Calculations on gallium replacing silicon (Ga_Si) in 4H-SiC (4H polytype, charge 0, spin 1/2, on the hexagonal site of Si, about C1 symmetry, nucleus: C with 4 Si at 1.89 to 1.91 Å, 2.98 Å from the atom with the most spin) with PBEsol on HSE06 geometries yield an isotropic ¹³C hyperfine coupling a of 3.81 MHz, an axial ¹³C hyperfine coupling b (A∥ = a + 2b) of 6.02 MHz and a net spin on the atom (in its Voronoi cell) of 0.055 electrons.
With DFT-HSE06, we obtain for the nitrogen–hydrogen complex (N_C–Hᵢ) in cubic diamond (C) (charge +1, spin 1/2, about C3v symmetry, nucleus: C with 4 C at 1.52 to 1.55 Å, 2.27 Å from the atom with the most spin, mean of 3 alike) an isotropic ¹³C hyperfine coupling a of 26.1 MHz, an axial ¹³C hyperfine coupling b (A∥ = a + 2b) of 4.46 MHz, a net spin on the atom (in its Voronoi cell) of 0.034 electrons, a net s spin on the atom (in its PAW sphere) of 0.004 electrons and a net p spin on the atom (in its PAW sphere) of 0.020 electrons.